DFT results

* GaV₄GeC₂ (space group P6̄m2), (112̄0) face, thickness t = 7.3 Å: PET-MAD-S 1.6 (machine-learned potential) specific surface energy 2.62 J/m²
* Ti4MoN4 (space group I4/m), (100) surface, 9.9 Å film: DFT (r2SCAN) specific surface energy 2.43 J/m²
* ZrSc₂YSb₂ (space group I4mm), (100) face, thickness t = 4.2 Å: MACE-MPA-0 (machine-learned potential) specific surface energy 1.01 J/m²
* V4AuAlC2 (space group P-6m2), (11-20) surface, 4.3 Å film: DFT-PBEsol specific surface energy 2.83 J/m²
* Ni₄YP₂ (space group P4₂/mnm), (001) face, thickness t = 8.9 Å: DFT-PBEsol specific surface energy 2.03 J/m²
* Al₂La₃Mg (space group P4/mmm), (110) face, thickness t = 7.9 Å: PET-MAD-S 1.6 (machine-learned potential) specific surface energy 0.86 J/m²
* BiPd₄Pt₄ (space group I4/mmm), (100) face, thickness t = 4.2 Å: rev-vdW-DF2 (remark: doubtful: it includes the strain energy of another functional's geometry) specific surface energy 1.98 J/m²
* Pb₇Se₆Te (space group C2/m), (001) face, thickness t = 9.6 Å: HISS (remark: doubtful: it includes the strain energy of another functional's geometry) specific surface energy 0.26 J/m²
* Ta2InSe2S2 (space group Imm2), (100) surface, 5.1 Å film: r2SCAN+SOC (remark: doubtful: it includes the strain energy of another functional's geometry) specific surface energy 0.89 J/m²
* Ga₃BNAs₃ (space group Cm), (010) face, thickness t = 7.3 Å: PET-OMat-S (machine-learned potential) specific surface energy 0.21 J/m²
* Ir3Zn7 (space group C2/m), (010) surface, 7.7 Å film: DFT (r2SCAN) specific surface energy 1.62 J/m²
* In₄AuRh (space group P4/mmm), (101) face, thickness t = 14.8 Å: DFT (r2SCAN) specific surface energy 0.81 J/m²
* LiBaBi (space group P63/mmc), (11-20) surface, 7.5 Å film: vdW-DF-cx specific surface energy 0.85 J/m²
* In₆PtSr₂ (space group P3̄m1), (0001) face, thickness t = 12.6 Å: DFT (r2SCAN) specific surface energy 0.77 J/m²
* ZnAgY₄ (space group P4/mmm), (101) face, thickness t = 10.2 Å: optB86b-vdW (remark: doubtful: it includes the strain energy of another functional's geometry) specific surface energy 1.37 J/m²
* Ta2CoAl3 (space group P63/mmc), (10-10) surface, 13.2 Å film: PET-OMat-S (machine-learned potential) specific surface energy 1.92 J/m²
* AuPtFe₂ (space group P4/mmm), (110) face, thickness t = 5.7 Å: rMS-RPBEl (remark: doubtful: it includes the strain energy of another functional's geometry) specific surface energy 1.77 J/m²
* Ba2CoN2 (space group I4/mmm), (001) surface, 19.0 Å film: DFT (r2SCAN) (remark: doubtful) specific surface energy 0.55 J/m²
* LiLuSTe (space group P3m1), (11-20) surface, 10.2 Å film: HISS+SOC (remark: doubtful: it includes the strain energy of another functional's geometry) specific surface energy 0.61 J/m²
* NpCl₄ (space group I4₁/amd), (110) face, thickness t = 8.7 Å: SevenNet-0 (machine-learned potential) specific surface energy 0.06 J/m²
* Sc4ZrPd5 (space group P4/mmm), (110) surface, 9.1 Å film: DFT-PBEsol specific surface energy 1.32 J/m²
* Pt₂Mo (space group Immm), (110) face, thickness t = 6.8 Å: PET-OMat-S (machine-learned potential) specific surface energy 1.97 J/m²
* MoZr₂Mg (space group P4/mmm), (110) face, thickness t = 4.8 Å: PET-MAD-S 1.6 (machine-learned potential) specific surface energy 1.60 J/m²
* α-V2O5 (space group Pmmn), (100) surface, 8.8 Å film: HISS (remark: doubtful: it includes the strain energy of another functional's geometry) specific surface energy 0.80 J/m²
* Cr3Co (space group Cmcm), (001) surface, 4.0 Å film: DFT-PBEsol (remark: doubtful) specific surface energy 3.04 J/m²
* RuMnScSi₂ (space group I4̄m2), (100) face, thickness t = 5.8 Å: DFT (r2SCAN) specific surface energy 2.16 J/m²
* CuNi₃Ca₂Si₂ (space group P3m1), (112̄0) face, thickness t = 6.0 Å: DFT-PBEsol specific surface energy 1.55 J/m²
* IrV₂Ti₂ (space group I4/mmm), (110) face, thickness t = 8.6 Å: DFT (r2SCAN) specific surface energy 2.39 J/m²
* In₃Ag₂ (space group P4/mbm), (100) face, thickness t = 11.2 Å: DFT (r2SCAN) specific surface energy 0.50 J/m²
* Zn₂CuTa (space group P4/mmm), (110) face, thickness t = 5.9 Å: DFT (r2SCAN) specific surface energy 1.99 J/m²
* LaRhPdP2 (space group P4/nmm), (100) surface, 6.3 Å film: rVV10 (remark: doubtful: it includes the strain energy of another functional's geometry) specific surface energy 1.30 J/m²
* CoCuBaF₆ (space group C2), (100) face, thickness t = 8.4 Å: PET-OMat-S (machine-learned potential) specific surface energy 0.36 J/m²